r²SCAN predicts that Fe4Ni15Si (space group P4/mmm, no. 123) has a formation energy of -0.18 eV/atom. r²SCAN predicts that EuZnH4 (space group Pnma, no. 62) has a formation energy of -0.41 eV/atom. r²SCAN gives CeRuH5 (space group Immm, no. 71) a formation energy of -0.44 eV/atom. r²SCAN predicts that Ca2Ag6Sn (space group C2/m) has a formation energy of -0.24 eV/atom.